r2SCAN+rVV10 with HSE06 band edges predicts that fcc Al(100)/cubic Rb2S(111), fit 2 (remark: this method failed a lab check: a barrier's change between two metals on one substrate) has a φBn of 2.45 eV and a φBp of 0.506 eV.